DFT results

| compound | system | theory | remark | calculated centre of the second-lowest majority-spin V d defect level in the gap relative to the valence-band edge [eV] | calculated bottom of the second-lowest majority-spin V d level in the gap (above the valence band edge) [eV] | calculated top of the second-lowest majority-spin V d level in the gap (above the valence band edge) [eV] | occupation of the second-lowest majority-spin V d level in the band gap [%] | share on V of the second-lowest majority-spin V d level in the gap [%] |
|---|---|---|---|---|---|---|---|---|
| HfS2 in space group P-3m1 doped to 1.7×10²¹ cm⁻³ with V on the Hf sublattice (11.1% of sites) | bulk layered crystal, periodic array of neutral dopants, at the undoped r2SCAN+rVV10 lattice, no spin-orbit coupling | r²SCAN on r²SCAN+rVV10 geometries | not checked against measurements; the valence band edge is ill-defined | 0.65 | 0.55 | 0.68 | 0.0 | 79 |